PBEsol+D3 gives monoclinic Mg<sub>3</sub>Zn<sub>2</sub>CdSe<sub>3</sub>Te<sub>3</sub> [Cm] a mean atomic volume of 28 A^3/atom.

OFR2 gives a neutral Ta interstitial in TaNbSi3C5 [P3m1] (40-atom cell) a D(E) averaged from about 0.4 eV below to about 0.4 eV above E<sub>F</sub> of 0.317 states/eV per atom.